DFT (r2SCAN) gives O₁₁Sn₄Sr₄ in Pm a hole mass 15° off the c-axis of 0.79 m_e, an effective mass of holes at 15° to the bc-plane normal of 0.91 m_e and an effective hole mass parallel to b of 5.7 m_e.
r2SCAN+rVV10 predicts that Cs₂S₃Si in C2/m has a mh* along a of 3.9 m_e, an effective hole mass parallel to b of 7.0 m_e and a hole effective mass perpendicular to the ab plane of 14 m_e.
DFT (r2SCAN) predicts that Rb2TiW3O12 in C2 has a mh* (11° from a) of 1.8 m_e, an effective hole mass parallel to b of 6.2 m_e and a hole eff. mass (11° from ab-plane normal) of 7.2 m_e.
r2SCAN+rVV10 predicts that CuF₅Rh in C2/c has an effective mass of holes in the c direction of 1.8 m_e and a mh* normal to the bc plane of 21 m_e.
r2SCAN+rVV10 predicts that Cl₄Fr₂Yb in I4/mmm has a mh (∥ ab) of 36 m_e.
DFT (r2SCAN) predicts that AlCaHSn in P3m1 has a mh (∥ ab) of 0.17 m_e and an effective mass of holes in the c direction of 0.87 m_e.
DFT (r2SCAN) gives CeTa4O12 in I4/mmm a mh (∥ ab) of 3.4 m_e and an effective mass of holes in the c direction of 5.6 m_e.
r2SCAN+U+rVV10 gives Cl₆CoHoTl in P312 a mh (∥ ab) of 1.8 m_e and an effective mass of holes in the c direction of 0.84 m_e.